Simulation summary

C4H6CuN6Na2O4 (P2/c, monoclinic) by r2SCAN+rVV10 → copper 3d occupation number per atom 9.3, occupied Cu 3d band centre relative to the VBM -2.12 eV, carbon 2p occupation number per atom 2.5, occupied C 2p band centre relative to the VBM -5.50 eV, oxygen 2p occupation number per atom 4.8, occupied O 2p band centre relative to the VBM -3.92 eV
Ba2Pt2Au (Immm) by r2SCAN → wavelength of the reflectance dip 480 nm, reflectance at the dip minimum 39 %